When an O atom (bonded to 1 In, 2 Ga and 1 Zn; 2.78 Å from the defect) at an O vacancy holding one H (charge -1; as H on metal; the missing O was bonded to 2 Ga and 1 Zn; nearest metals Ga at 1.6 Å, Zn at 1.7 Å, Ga at 2.1 Å, Ga at 3.1 Å and Zn at 3.5 Å) in amorphous InGaZnO4 (cooled at 3 K/ps) is calculated with LAK on r²SCAN geometries (remark: such values missed their lab check; a learned potential made the glass; it may ionize in a larger cell; metals trap two of the electrons, and in HSE06 such forms are almost never as stable as charge +1), the NQCC C_Q for ¹⁷O is 2.50 MHz.